B2 ruthenium aluminide, +2% biaxial strain in (111), no Poisson relaxation by rev-vdW-DF2 (remark: without LO-TO splitting) => maximum zone-center phonon frequency (no LO-TO splitting) 300 cm-1
tetragonal CsAuCl3 perovskite in I4/mmm, +2.4% uniaxial strain along [001], other dimensions held by PBEsol (remark: without LO-TO splitting) => maximum zone-center phonon frequency (no LO-TO splitting) 327 cm-1
trigonal MnHgSSe in P3m1 by MACE-MPA-0 (machine-learned potential) (remark: without LO-TO splitting) => maximum zone-center phonon frequency (no LO-TO splitting) 259 cm-1
cadmium dolomite (Mg₀.₅Cd₀.₅CO₃), +5.4% shear deformation between [11̄00] and [0001] by PBE (remark: without LO-TO splitting) => maximum zone-center phonon frequency (no LO-TO splitting) 1404 cm-1
CsCl-type LaZn in Pm-3m by PBEsol (remark: without LO-TO splitting) => maximum zone-center phonon frequency (no LO-TO splitting) 122 cm-1
rhombohedral TiNbRu₄Al₂ in R3̄m by PBE (remark: without LO-TO splitting) => maximum zone-center phonon frequency (no LO-TO splitting) 310 cm-1
orthorhombic InAl₂P₃ in Pmm2 by PBE (remark: without LO-TO splitting) => maximum zone-center phonon frequency (no LO-TO splitting) 433 cm-1
NiBr2 in R-3m, +2.4% biaxial strain in the (0001) plane, other dimensions held by CHGNet 0.3.0+D3(BJ) (machine-learned potential) (remark: without LO-TO splitting) => maximum zone-center phonon frequency (no LO-TO splitting) 136 cm-1
trigonal PdNi₃Si₂ in P3̄m1 by SevenNet-0 (machine-learned potential) (remark: without LO-TO splitting) => maximum zone-center phonon frequency (no LO-TO splitting) 372 cm-1
rhombohedral ordered Ge₀.₇Si₀.₃ in R3m by GFN1-xTB (tight binding) (remark: without LO-TO splitting) => maximum zone-center phonon frequency (no LO-TO splitting) 376 cm-1
trigonal WCo₂ in P3̄m1, at the lattice parameters of WMo₂ by PET-OMat-S (machine-learned potential) (remark: without LO-TO splitting) => maximum zone-center phonon frequency (no LO-TO splitting) 129 cm-1
chair graphane (CH) by PBE+D3(BJ) (remark: without LO-TO splitting) => maximum zone-center phonon frequency (no LO-TO splitting) 2913 cm-1